trigonal CaSnTeO6 in P312, no. 149, +1% uniaxial strain along [1-100] | r2SCAN | electron band mass 0.42 m₀